DFT results

transition-state theory on optB88-vdW//r2SCAN+rVV10 gives the reaction O-[C4H12NSi]* + Ru(EtCp)(NC4H4) → O-Ru(NC4H4)* + [C4H12NSi]EtCp (Ru(EtCp)(NC4H4) = (ethylcyclopentadienyl)(pyrrolyl)ruthenium) at a full inhibitor layer of bis(dimethylamino)dimethylsilane (bound by SiMe2(NMe2)2 + H* → SiC4H12N* + C2H7N; 2.1 per nm²) on amorphous SiO$_{2}$ with 4.1×10¹⁴ OH/cm² (1.45 nm² cell, gas at 10 Pa) (remark: not checked against measurements; a higher saddle may lie on the way; from a constrained structure, not a true saddle; one patch of a glass that a learned potential made; the slab has a lower form; with estimated vibrations) a log10 of the rate constant of the reaction from the adsorbed state in s⁻¹ (250 °C) of -22.9.
transition-state theory on optB88-vdW//r2SCAN+rVV10 gives the reaction [C2H3O2]* + Mo(NMe2)4 → NMe2* + [C2H3O2]Mo(NMe2)3 (Mo(NMe2)4 = tetrakis(dimethylamido)molybdenum) at a full inhibitor layer of acetic acid (bound by AcOH + NH2* → C2H3O2* + NH3; 4.3 per nm²) on NH$_{2}$/NH-terminated amorphous Si$_{3}$N$_{4}$ (4.3 NH$_{2}$/nm², 4.3 NH/nm²) (1.16 nm² cell, gas at 10 Pa) (remark: not checked against measurements; its edge-sharing tetrahedra may be unusually reactive; one patch of a glass that a learned potential made; the slab has a lower form; with estimated vibrations) a log10 of the rate constant of the reaction from the adsorbed state in s⁻¹ (250 °C) of -11.3.
transition-state theory on rev-vdW-DF2//r2SCAN+rVV10 predicts that the reaction butanal → C4H8O* (in which its C bonds to the surface's N) on clean TiN(100) (1.16 nm² cell, gas at 10 Pa) (remark: this method missed its lab check on sticking probabilities; the path was followed in a higher electronic state; with estimated vibrations) has a log10 of the rate constant of the reaction from the adsorbed state in s⁻¹ (250 °C) of 8.5.
transition-state theory on optB88-vdW//r2SCAN+rVV10 predicts that the reaction [C5H7O2]* + Ru(chd)(CO)3 → [C5H7O2]Ru(chd)(CO)2* + CO (Ru(chd)(CO)3 = tricarbonyl(1,3-cyclohexadiene)ruthenium) at a full inhibitor layer of acetylacetone (enol) (bound by Hacac → C5H7O2* + ½ H2; 2.5 per nm²), less one molecule per cell, on bare Ru(0001) surface (1.57 nm² cell, gas at 10 Pa) (remark: not checked against measurements; an unconfirmed saddle; with estimated vibrations) has a log10 of the rate constant of the reaction from the adsorbed state in s⁻¹ (250 °C) of -8.7.
transition-state theory on ωB97M-V//r2SCAN+rVV10 gives the reaction O-H* + Mo(MeCp)(CO)2(NO) → O-Mo(CO)2(NO)* + MeCpH (Mo(MeCp)(CO)2(NO) = dicarbonyl(methylcyclopentadienyl)(nitrosyl)molybdenum) at a full inhibitor layer of acetic acid (bound by AcOH + OH* → C2H3O2* + H2O; 5.4 per nm²) on amorphous Al2O3 with 7.2 OH per nm² (1.11 nm² cell, gas at 10 Pa) (remark: not checked against measurements; one patch of a glass that a learned potential made; the reference layer relaxed to a lower form; the slab has a lower form; with estimated vibrations) a log10 of the rate constant of the reaction from the adsorbed state in s⁻¹ (250 °C) of -20.8.
transition-state theory on rev-vdW-DF2//r2SCAN+rVV10 gives the reaction O-H* + Hf(MeCp)2Me(OMe) → O-Hf(MeCp)2Me* + MeOH (Hf(MeCp)2Me(OMe) = methoxo(methyl)bis(methylcyclopentadienyl)hafnium) at a full inhibitor layer of aniline (bound by aniline + OH* → C6H6N* + H2O; 4.2 per nm²) on amorphous HfO$_{2}$ with 6.7×10¹⁴ OH/cm² (1.19 nm² cell, gas at 10 Pa) (remark: not checked against measurements; a surface atom is drawn up, over an unknown barrier; from a constrained structure, not a true saddle; one patch of a glass that a learned potential made; with estimated vibrations) a log10 of the rate constant of the reaction from the adsorbed state in s⁻¹ (250 °C) of -23.5.
transition-state theory on rev-vdW-DF2//r2SCAN+rVV10 predicts that the reaction [C6H5N]H* + Hf(NMe2)4 → [C6H5N]Hf(NMe2)3* + HNMe2 (Hf(NMe2)4 = tetrakis(dimethylamido)hafnium) at a full inhibitor layer of aniline (bound by aniline + OH* → C6H6N* + H2O; 3.6 per nm²) on wurtzite CoO(0001) with 5.7 bridging OH per nm² (a model of cobalt's native oxide) (1.40 nm² cell, gas at 10 Pa) (remark: not checked against measurements; this method nearly closes the oxide's gap; with estimated vibrations) has a log10 of the rate constant of the reaction from the adsorbed state in s⁻¹ (250 °C) of -15.7.
transition-state theory on HSE06-D3(BJ)//r2SCAN+rVV10 gives the reaction O-H* + MoO2Cl2 → O-MoOCl2(OH)* on hydroxylated monoclinic ZrO2(-111), with 4.5 bridging OH per nm² (1.33 nm² cell, gas at 10 Pa) (remark: r2SCAN+rVV10 missed its lab check on sticking probabilities; includes a rearrangement of the surface; with estimated vibrations) a log10 of the rate constant of the reaction from the adsorbed state in s⁻¹ (250 °C) of 0.9.
transition-state theory on rev-vdW-DF2//r2SCAN+rVV10 gives the reaction [C5H4N]* + Hf(MeCp)2Me(OMe) → Me* + [C5H4N]Hf(MeCp)2(OMe)* (Hf(MeCp)2Me(OMe) = methoxo(methyl)bis(methylcyclopentadienyl)hafnium) at a full inhibitor layer of pyridine (bound by pyridine → C5H4N* + ½ H2; 4.7 per nm²) on bare W(110) (1.48 nm² cell, gas at 10 Pa) (remark: not checked against measurements; from a constrained structure, not a true saddle; with estimated vibrations) a log10 of the rate constant of the reaction from the adsorbed state in s⁻¹ (250 °C) of -28.9.
transition-state theory on rev-vdW-DF2//r2SCAN+rVV10 predicts that the reaction MoO2Cl2 → MoO2Cl* + Cl* at a full inhibitor layer of butylphosphonic acid (bound by BuPO3H2 → PC4H10O3* + ½ H2; 5.4 per nm²) on bare Cu(111) surface (1.48 nm² cell, gas at 10 Pa) (remark: not checked against measurements; from a constrained structure, not a true saddle; includes a rearrangement of the surface; the inhibitors move aside, over an unknown barrier; the top may be a constrained point on the way into the layer; with estimated vibrations) has a log10 of the rate constant of the reaction from the adsorbed state in s⁻¹ (400 °C) of -4.3.
transition-state theory on optB88-vdW//r2SCAN+rVV10 gives the reaction O-H* + Hf(MeCp)2Me(OMe) → O-Hf(MeCp)2(OMe)* + CH4 (Hf(MeCp)2Me(OMe) = methoxo(methyl)bis(methylcyclopentadienyl)hafnium) on amorphous TiO$_{2}$ with 4.1×10¹⁴ OH/cm² (1.46 nm² cell, gas at 10 Pa) (remark: r2SCAN+rVV10 missed its lab check on sticking probabilities; one patch of a glass that a learned potential made) a log10 of the rate constant of the reaction from the adsorbed state in s⁻¹ (250 °C) of 9.6.
transition-state theory on rev-vdW-DF2//r2SCAN+rVV10 gives the reaction [C5H7O2]* + MoO2Cl2 → Cl* + [C5H7O2]MoO2Cl* at a full inhibitor layer of acetylacetone (enol) (bound by Hacac → C5H7O2* + ½ H2; 3.3 per nm²) on bare Mo(110) surface (1.54 nm² cell, gas at 10 Pa) (remark: not checked against measurements; an unconfirmed saddle; the adsorbed precursor is ionized, so this holds only at about one per cell; with estimated vibrations) a log10 of the rate constant of the reaction from the adsorbed state in s⁻¹ (400 °C) of -0.1.